[DFT-r2SCAN] MgScHfFe [P4mm, tetragonal], neutral hafnium interstitial (Hfᵢ), supercell of 32 atoms: greatest distance moved by any host atom = 2.942 Å
[DFT-PBEsol] Nb₃Ru₅Co₂Ag₂ [Pm, monoclinic], neutral carbon at an interstitial site (Cᵢ), supercell of 24 atoms: greatest distance moved by any host atom = 0.235 Å
[r2SCAN+D3(BJ)] PtTiNb₂S₈ [P3m1, trigonal], neutral oxygen at an interstitial site (Oᵢ), supercell of 36 atoms: greatest distance moved by any host atom = 0.322 Å
[DFT-r2SCAN] Y₃O [P6₃22, hexagonal], neutral nitrogen at an interstitial site (Nᵢ), supercell of 24 atoms: greatest distance moved by any host atom = 0.084 Å
[DFT-HSE06] Tl₂ZrSe₃ [P2₁/m, monoclinic], neutral argon at an interstitial site (Arᵢ), supercell of 24 atoms: greatest distance moved by any host atom = 0.446 Å
[DFT-PBEsol] AgBSe2, neutral Se vacancy (4-fold site) in a sheet, 32-atom cell (remark: doubtful: a reported test of magnetic order or of stability may not show what is said of it): greatest distance moved by any host atom = 1.177 Å
[DFT-r2SCAN] Nb₁₄WRh [Cmmm, orthorhombic], neutral carbon at an interstitial site (Cᵢ), supercell of 32 atoms: greatest distance moved by any host atom = 0.377 Å
[DFT-HSE06] Hg2Zn3Se5 [Cm], neutral Se interstitial, 30-atom cell: greatest distance moved by any host atom = 1.237 Å
[DFT-r2SCAN] La₉In₃N₂ [P3̄m1, trigonal], neutral lanthanum interstitial (Laᵢ), supercell of 28 atoms: greatest distance moved by any host atom = 0.814 Å
[DFT-r2SCAN] Mg₃Cd₃S₄Te₂ [Cm, monoclinic], neutral magnesium interstitial (Mgᵢ), supercell of 36 atoms: greatest distance moved by any host atom = 3.436 Å
[DFT-r2SCAN] Co₃NiGe₈ [C2, monoclinic], neutral germanium interstitial (Geᵢ), supercell of 36 atoms: greatest distance moved by any host atom = 2.312 Å
[DFT-r2SCAN] Sc₅Ir₃ [P6₃/mcm, hexagonal], neutral iridium vacancy (VIr), supercell of 32 atoms: greatest distance moved by any host atom = 0.186 Å